First-principles data

Calculations on WVS4 (space group Pmma) with optB88-vdW yield a computed band gap of 0.0 eV.
Calculations on a neutral Ge-on-C antisite in SnGe7C2 (space group I-4m2) (50-atom cell) with PBEsol yield a density of states within about 0.4 eV of the Fermi level of 0.249 states/eV per atom.
With optPBE-vdW, we obtain for Hg<sub>Zn</sub> (12-fold site) in BaSi<sub>2</sub>Zn<sub>6</sub> (space group P4/mmm) (site fraction 1/24) (remark: doubtful) a density of states within about 0.4 eV of the Fermi level of 0.285 states/eV per atom.
With PBEsol+DMFT, we obtain for Fe3Co8Pd2 (space group C2/m) a largest lasting moment of a d shell in the paramagnet of 2.367 μB and a largest instantaneous moment of a d shell of 2.663 μB.
Calculations on the calcium carbonate(001) surface (space group P-1) (film 12.5 angstroms in thickness) with HSE06 yield an electron affinity of 0.9 eV.
With AM05, we obtain for the NV<sub>2</sub>Zn(10-10) surface (space group P6<sub>3</sub>/mmc) (film 7.4 angstroms in thickness) a computed band gap of 0.0 eV.
Calculations on the (010) surface of Cd3Se2Te (space group Fdd2) (13.2 Å film) with HSE06 yield a computed band gap of 1.9 eV.
With RS-DDH, we obtain for Ge<sub>N</sub> in caesium nitrite (space group P3<sub>1</sub>21) (dopant: Ge, 5.56%) (remark: doubtful) a computed widest gap near the Fermi level of 4.296 eV.
Calculations on the ClHORb<sub>2</sub>(010) surface (space group P2<sub>1</sub>/m) (film 8.8 angstroms in thickness) with HSE12s yield a computed band gap of 4.9 eV.
Calculations on Hg<sub>Ga</sub> (3-fold site) in Ba<sub>5</sub>Ga<sub>5</sub>Sn (space group P-6m2) (site fraction 1/20) with PBEsol yield a substitution energy of 0.0 eV.
Calculations on the BaCoO<sub>5</sub>Ru(110) surface (space group C2/c) (film 10.4 angstroms in thickness) with r2SCAN (remark: doubtful) yield an electron affinity of 3.8 eV.
Calculations on a freestanding sheet of BeCl<sub>6</sub>SbTl (space group P3) (2 ML) with HSE12s yield an electron effective mass of 6.22 electron masses.
With r2SCAN, we obtain for the CoRuSi<sub>2</sub>(100) surface (space group P2<sub>1</sub>) (film 9.1 angstroms in thickness) a density of states within about 0.2 eV of the Fermi level of 0.409 states/eV per atom, a spin polarisation near the Fermi level of 5.23 % and a largest spin moment on one atom of 0.594 μB.
Calculations on Ag<sub>2</sub>AsBiCu<sub>4</sub>Se<sub>8</sub> (space group Amm2) with r²SCAN+D3(BJ)-ATM yield a volume of 24 Å³ per atom.
With LDA, we obtain for Al<sub>2</sub>Ca<sub>3</sub>Tl<sub>4</sub> (space group C2/m) a volume of 25 Å³ per atom.
Calculations on the rhombohedral nickel subselenide(10-10) surface (film 6.9 angstroms in thickness) with MS1 (remark: doubtful: it includes the strain energy of another functional's geometry) yield a surface energy of 0.9 J/m².